tetragonal YFeAl5 (No. 123)
functional: r2SCAN meta-GGA
electron occupation of the 4d subshell per yttrium atom: 2.7
band center ε_4d − EF of occupied Y states: -2.51 eV
electron occupation of the 3d subshell per iron atom: 7.0
band center ε_3d − EF of occupied Fe states: -2.10 eV
electron occupation of the 3p subshell per aluminum atom: 2.1
band center ε_3p − EF of occupied Al states: -3.26 eV

triclinic MgTiO3 (No. 2)
functional: r2SCAN meta-GGA
electron occupation of the 3d subshell per titanium atom: 2.0
occupied Ti 3d band centre relative to the VBM: -2.55 eV
electron occupation of the 2p subshell per oxygen atom: 5.1
occupied O 2p band centre relative to the VBM: -1.81 eV

Ti2W4Al3C3 (C2/c)
functional: r2SCAN meta-GGA
electron occupation of the 2p subshell per carbon atom: 3.2
band center ε_2p − EF of occupied C states: -5.61 eV

tetragonal ZrInBi (No. 129)
functional: r2SCAN+rVV10
electron occupation of the 4d subshell per zirconium atom: 3.1
band center ε_4d − EF of occupied Zr states: -1.65 eV
electron occupation of the 5s subshell per indium atom: 1.4
band center ε_5s − EF of occupied In states: -4.57 eV
electron occupation of the 5p subshell per indium atom: 1.7
electron occupation of the 6s subshell per bismuth atom: 1.7